Calculated properties

EAM (force field) predicts that tetragonal Ti5Co4Ag (#123) (remark: doubtful: it relaxed to a cell whose proportions differ from the given one's by over 8%) has an elastic stiffness constant C44 of 79.08 GPa, a VRH Poisson's ratio of 0.360, an aggregate compressional wave velocity VP of 5.291 km/s, an isotropic aggregate VS of 2.473 km/s and a Debye temperature from elastic constants of 336.8 K.
PET-OMat-S (machine-learned potential) predicts that tetragonal GeSi4C4Sn (#82) has an elastic stiffness constant C44 of 149.0 GPa, a VRH Poisson's ratio of 0.191, a Vickers hardness (empirical model) of 17.95 GPa, an aggregate compressional wave velocity VP of 8.440 km/s, an isotropic aggregate VS of 5.215 km/s and a Debye temperature from elastic constants of 721.7 K.
HSE03 predicts that Ti2Sn (P63/mmc) has an elastic stiffness constant C44 of 59.76 GPa, a VRH Poisson's ratio of 0.265, an aggregate compressional wave velocity VP of 5.791 km/s, an isotropic aggregate VS of 3.273 km/s and a Debye temperature from elastic constants of 413.7 K.
PBEsol predicts that cubic TiPdPb (#216) has an elastic stiffness constant C44 of 47.90 GPa, a VRH Poisson's ratio of 0.346, an aggregate compressional wave velocity VP of 4.211 km/s, an isotropic aggregate VS of 2.043 km/s and a Debye temperature from elastic constants of 251.2 K.
SevenNet-0 (machine-learned potential) gives rhombohedral CoAgAl6 (#160) an elastic stiffness constant C44 of 23.87 GPa, a VRH Poisson's ratio of 0.353, an aggregate compressional wave velocity VP of 5.382 km/s, an isotropic aggregate VS of 2.562 km/s and a Debye temperature from elastic constants of 341.6 K.
BEEF-vdW predicts that cubic Re3Ir (#221) has an elastic stiffness constant C44 of 271.7 GPa, a VRH Poisson's ratio of 0.263, an aggregate compressional wave velocity VP of 5.498 km/s, an isotropic aggregate VS of 3.117 km/s and a Debye temperature from elastic constants of 420.3 K.
PBEsol gives cubic Hf2Co6B (#225) an elastic stiffness constant C44 of 114.3 GPa, a maximum site-projected spin moment of 0.374 μ_B, a magnetocrystalline anisotropy energy (MAE, easy axis positive) of 0.000 meV atom⁻¹, a magneto-crystalline anisotropy energy (MAE) per volume (positive values favour an easy axis) of 0.000 MJ/m³, an orbital contribution to the magnetic moment of the most magnetic element of 0.014 μ_B and a VRH Poisson's ratio of 0.296.
r2SCAN predicts that rhombohedral tellurium trioxide (#167) has an elastic stiffness constant C44 of 186.4 GPa, a VRH Poisson's ratio of 0.116, an aggregate compressional wave velocity VP of 6.523 km/s, an isotropic aggregate VS of 4.299 km/s and a Debye temperature from elastic constants of 621.1 K.
HSE12 predicts that ScNiZnAl (F-43m) has an elastic stiffness constant C44 of 69.10 GPa, a VRH Poisson's ratio of 0.306, an aggregate compressional wave velocity VP of 5.755 km/s, an isotropic aggregate VS of 3.040 km/s and a Debye temperature from elastic constants of 412.2 K.
PBEsol predicts that trigonal HgCd5S2Te4 (#156) has an elastic stiffness constant C44 of 11.63 GPa, a VRH Poisson's ratio of 0.362, an aggregate compressional wave velocity VP of 3.272 km/s, an isotropic aggregate VS of 1.520 km/s and a Debye temperature from elastic constants of 162.2 K.
MACE-MPA-0 (machine-learned potential) predicts that rhombohedral Ag3AsO3 (#161) has an elastic stiffness constant C44 of 15.07 GPa, a VRH Poisson's ratio of 0.368, an aggregate compressional wave velocity VP of 3.133 km/s, an isotropic aggregate VS of 1.433 km/s and a Debye temperature from elastic constants of 196.3 K.
MACE-MPA-0 (machine-learned potential) gives tetragonal SrTiNiAs2 (#119) an elastic stiffness constant C44 of 20.46 GPa, a VRH Poisson's ratio of 0.315, an aggregate compressional wave velocity VP of 4.372 km/s, an isotropic aggregate VS of 2.275 km/s and a Debye temperature from elastic constants of 276.6 K.